compound & symmetry & method & result \\
\hline
W$_{3}$Bi$_{17}$O$_{33}$ & P1, #1 & r2SCAN+U & minimum W–O interatomic distance 1.77 Å; minimum Bi–O interatomic distance 2.07 Å \\
Ca$_{4}$Sb$_{6}$O$_{19}$ & I23, #197 & r2SCAN shifted to the HSE06 gap & refractive index in the long-wavelength limit 1.81; high-frequency relative permittivity 3.28; 589 nm refractive index 1.84; ν$_{d}$ 44; photon energy at which the direct absorption coefficient reaches 1 μm⁻¹ 5.10 eV; calculated blueshift of the absorption onset from the bandgap 0.88 eV \\